{"formula": "β-ZnP2", "sg": "P21/c", "case": "holes", "xc": "r2SCAN+SOC", "remark": "The undoped crystal's own electrons and holes change the coefficient by 10 μV/K or more up to 10¹⁸ per cm³ at 900 K, and the second set's often at heavier doping and lower temperature too. Those values hang on the gap, and on giving electrons and holes the same relaxation time. r2SCAN usually makes a gap too narrow. HSE06 gives these bands a gap of 1.45 eV", "S at carrier concentration 1e+18 cm⁻³ and T = 600 K [uV/K]": 587, "S at carrier concentration 1e+19 cm⁻³ and T = 600 K [uV/K]": 390, "S at carrier concentration 1e+20 cm⁻³ and T = 600 K [uV/K]": 200, "S at carrier concentration 1e+21 cm⁻³ and T = 600 K [uV/K]": 64}
{"formula": "ordered Ge0.1875Si0.8125", "sg": "P1, triclinic", "xc": "r2SCAN+SOC", "remark": "The undoped crystal's own electrons and holes change the coefficient by 10 μV/K or more up to 10¹⁹ per cm³ at 900 K, and the second set's often at heavier doping and lower temperature too. Those values hang on the gap, and on giving electrons and holes the same relaxation time. r2SCAN usually makes a gap too narrow. HSE06 gives these bands a gap of 1.07 eV", "intrinsic thermopower at 600 K with a scattering rate proportional to the density of states [uV/K]": 43, "intrinsic thermopower at 900 K with a scattering rate proportional to the density of states [uV/K]": 56}
{"formula": "In2Co3O8", "sg": "C2/m, monoclinic", "xc": "r2SCAN+U", "ΔEf [eV per atom]": -1.40}
{"formula": "AlCdCuTe3", "sg": "Cm, monoclinic", "case": "CB electrons", "xc": "r2SCAN+SOC", "S at carrier concentration 1e+18 cm⁻³ and T = 300 K [uV/K]": -241, "S at carrier concentration 1e+19 cm⁻³ and T = 300 K [uV/K]": -102, "S at carrier concentration 1e+20 cm⁻³ and T = 300 K [uV/K]": -90, "S at carrier concentration 1e+21 cm⁻³ and T = 300 K [uV/K]": -24}
{"formula": "Ta2Ga2Cu3CaO12", "sg": "Pn-3, cubic", "xc": "r²SCAN", "average phonon frequency of the Ca atoms [cm⁻¹]": 185, "average phonon frequency of the Cu atoms [cm⁻¹]": 211, "average phonon frequency of the Ga atoms [cm⁻¹]": 231, "average phonon frequency of the Ta atoms [cm⁻¹]": 174, "average phonon frequency of the O atoms [cm⁻¹]": 455}
{"formula": "AgYF4", "sg": "P4/mmm, tetragonal", "case": "hole carriers", "xc": "HSE06+SOC", "remark": "The holes are so heavy that they may hop rather than move in bands, which the calculation assumes", "S at carrier concentration 1e+18 cm⁻³ and T = 900 K [uV/K]": 909, "S at carrier concentration 1e+19 cm⁻³ and T = 900 K [uV/K]": 710, "S at carrier concentration 1e+20 cm⁻³ and T = 900 K [uV/K]": 512, "S at carrier concentration 1e+21 cm⁻³ and T = 900 K [uV/K]": 312}
{"formula": "FeGeB2O6", "sg": "P-1, triclinic", "case": "at 600 kelvin", "xc": "r2SCAN+U", "lattice thermal conductivity κL in the a direction [W/mK]": 8.6, "κ_lat (b axis) [W/mK]": 8.5, "lattice thermal conductivity along the c axis [W/mK]": 6.0}
{"formula": "GdBO3", "sg": "C2/c", "case": "at 600 K", "xc": "r²SCAN", "intragranular κ_lat along the a axis (grain size 100 nm) [W/mK]": 2.5, "grain-interior phonon thermal conductivity parallel to b at 100 nm grain size [W/mK]": 2.4, "intragrain lattice thermal conductivity along c for a grain size of 100 nm [W/mK]": 3.0}